SrMgPdGe2 [I-4m2], shear strain of +1.5% between the [100] and [001] directions by SCAN -> calculated band gap Eg 0.00 eV
NbNi2Si3 [P-4m2] by DFT-r2SCAN -> mean atomic volume 14.2 A^3/atom
In2AlGaSbAs3 [Cm] by DFT-r2SCAN -> hole conductivity effective mass (directional harmonic mean) 0.101 m_0
MAX-phase Ta2GaC, +1.2% (0001) biaxial strain by HISS+SOC -> mean atomic volume 14.2 A^3/atom
AgPN2 [I-42d] by GAM -> elastic Debye temperature θD 558.6 K
YPd [Cmcm], -1.2% strain applied along the [010] axis by DFT-r2SCAN -> longest Pd–X distance (X = first-shell neighbor) 3.013 Å, average lateral strain 0.449 %
Cu7Ge [Fm-3m] by MS2 -> near-Fermi-level density of states (DOS, window half-width ≈ 0.2 eV) 0.271 states/eV per atom
Zr3S3SeTe2 [P31m] by DFT (LDA) -> near-Fermi-level density of states (DOS, window half-width ≈ 0.2 eV) 0.201 states/eV per atom